Within HSE12s, Zr replacing La (next to 1 Ag and 2 Rh) in La8Rh5Ag in I-4, no. 82 (1-in-16 replacement) is found to have an electronic DOS in a window of about ±0.4 eV centered on the Fermi energy of 0.593 states/eV per atom. The neutral O vacancy (next to 2 Ti) in Sr3Ti2AlO9 in P-3m1, no. 164 (relative to the pure elements, supercell of 45 atoms) was studied in WC (remark: doubtful: it includes the strain energy of another functional's geometry), where its formation energy E_f equals 0.42 eV. A neutral Co-on-Nb antisite defect (next to 5 Al, 7 Co and 4 Nb) in NbCoAl in Amm2, no. 38 (relative to the pure elements, supercell of 36 atoms) was studied in PET-OMat-S (machine-learned potential), where its formation energy E_f equals 0.61 eV. A two-dimensional structure of CdAt2 in R-3m, no. 166 (4-layer slab) was studied in r2SCAN+D3(BJ), where its m_h* (harmonic average over directions) equals 0.603 m_0.